Simulation summary

C-type yttria, Zn replacing Y (Zn_Y), charge +1, spin 1, on the Y site with 6 O at a mean 2.28 Å, about C2 symmetry, nucleus: Y with 6 O at 2.23 to 2.36 Å, 2.36 Å from the atom with the most spin, mean of 2 alike / PBEsol on HSE06 geometries (remark: a lower, rearranged state exists; the isotropic part lacks core polarization) / A_iso(⁸⁹Y) 1.91 MHz / A_dip(⁸⁹Y) (A∥ = A_iso + 2A_dip) 0.13 MHz
aluminum nitride, Y replacing Al (Y_Al), charge +1, spin 1/2, about Cs symmetry, nucleus: Y with 5 N at 2.14 to 2.84 Å, part of the defect, 2.21 Å from the atom with the most spin / HSE06 (remark: the isotropic part lacks core polarization) / A_iso(⁸⁹Y) -13.0 MHz / A_dip(⁸⁹Y) (A∥ = A_iso + 2A_dip) -14.1 MHz
sapphire (aluminum oxide), Cl replacing O paired with Y replacing Al (Cl_O–Y_Al), charge 0, spin 1/2, about C1 symmetry, nucleus: Y with 8 O at 2.09 to 3.07 Å and 1 Cl at 2.44 Å, part of the defect and with the most spin / DD-PBE0 on HSE06 geometries (remark: hardly checked against measurements for such a metal; this charge is never the stable one; the orbital term is left out, and may be large; the isotropic part lacks core polarization) / A_iso(⁸⁹Y) 10.8 MHz / A_dip(⁸⁹Y) (A∥ = A_iso + 2A_dip) 5.82 MHz